Simulation summary

Calculations on the lanthanum nickel silicide La2Ni3Si6 in Cmmm, No. 65 with r2SCAN yield a formation enthalpy of -0.71 eV per atom.
Calculations on EuCu in Pnma with r2SCAN yield a 5d orbital population per Eu atom (occupied states) of 1.6, an EF-referenced center of mass of the occupied Eu 5d partial DOS of -1.96 eV, a 4f orbital population per Eu atom (occupied states) of 6.8, an EF-referenced center of mass of the occupied Eu 4f partial DOS of -0.44 eV, a 3d orbital population per Cu atom (occupied states) of 9.7 and an EF-referenced center of mass of the occupied Cu 3d partial DOS of -3.08 eV.
With r²SCAN+rVV10, we obtain for the rubidium americium chloride Rb2AmCl6 in I4/m, No. 87 a me*[001] of 8.2 m₀.
Calculations on Mn2IrGa intermetallic in P4/mmm, No. 123 with r2SCAN yield an absorptive part of the interband relative permittivity at 0.5 eV of 40, an absorptive part of the interband relative permittivity at 0.75 eV of 35, an absorptive part of the interband relative permittivity at 1 eV of 22, an absorptive part of the interband relative permittivity at 1.25 eV of 24, an absorptive part of the interband relative permittivity at 1.5 eV of 31 and an absorptive part of the interband relative permittivity at 2 eV of 20.